{"compound": "amorphous In-Zn oxide (In:Zn = 1:3)", "system": "O atom (of a hydroxyl; neighbours Zn at 1.98 Å (which has 4 O), In at 2.28 Å (5 O); H at 0.987 Å; 0.99 Å from the defect) at interstitial H (charge +1; as a hydroxyl; nearest metals Zn at 2.3 Å, In at 2.7 Å, Zn at 2.7 Å, Zn at 2.8 Å and In at 2.8 Å)", "method": "r²SCAN ΔSCF", "remark": "a learned potential made the glass; without the cell's charged background, about 0.2 eV higher per unit of positive charge", "O 1s core-level shift (CLS) from the mean O binding energy in the pristine film [eV]": 1.15}
{"compound": "reduced-density amorphous InGaZnO4 (ρ = 4.75 g cm⁻³)", "system": "O atom (neighbours Zn at 1.85 Å (which has 3 O), Ga at 1.89 Å (4 O), In at 2.12 Å (3 O); 2.71 Å from the defect) at an O vacancy holding one H (charge +1; as H on metal; the missing O was bonded to 2 In and 1 Zn; nearest metals In at 2.1 Å, Zn at 2.5 Å, In at 2.6 Å, Zn at 2.9 Å and Zn at 3.7 Å)", "method": "HSE06 ΔSCF on r²SCAN geometries", "remark": "not checked against measurements; a learned potential made the glass; without the cell's charged background, about 0.2 eV higher per unit of positive charge", "O 1s core-level shift (CLS) from the mean O binding energy in the pristine film [eV]": 0.38}
{"compound": "anatase TiO2", "space_group": "I41/amd", "system": "Mg on Ti's site next to a vacancy of O, charge 0, atom: O with 2 Ti at 1.88 Å and 1 Mg at 2.01 Å, 2.0 Å from the defect", "method": "HSE06 ΔSCF on r²SCAN geometries", "remark": "such values missed their lab check", "O 1s core-level shift relative to the perfect crystal [eV]": -0.39}
{"compound": "amorphous In-Ga-Zn-O (In:Ga:Zn = 2:2:1)", "system": "O atom (of a hydroxyl; neighbours Ga at 1.93 Å (which has 4 O), Zn at 2.05 Å (4 O), In at 2.24 Å (6 O); H at 0.980 Å; 0.98 Å from the defect) at interstitial H (charge +1; as a hydroxyl; nearest metals Ga at 2.4 Å, Zn at 2.6 Å, In at 2.7 Å, Ga at 2.8 Å and In at 2.9 Å)", "method": "HSE06 ΔSCF on r²SCAN geometries", "remark": "a learned potential made the glass; without the cell's charged background, about 0.2 eV higher per unit of positive charge", "O 1s core-level shift (CLS) from the mean O binding energy in the pristine film [eV]": 2.00}